Simulation summary

formula  symmetry  method  shear modulus [GPa]  Young's modulus [GPa]  Poisson ratio  density [g/cm³]  hydrostatic bulk modulus [GPa]  universal anisotropy index
Pd6TiY  #123  r2SCAN  72.8  190  0.30  10.1  162  0.29
Cl6InRb2Tl  #14  r²SCAN+rVV10  6.4  17.4  0.36  3.77  18.9  2.2
CaGa8Ni4  #139  r2SCAN  67.3  170  0.27  7.47  121  0.06
AlBiIn2Se6  #15  r²SCAN+rVV10  8.3  21.3  0.28  5.38  12.7  2.9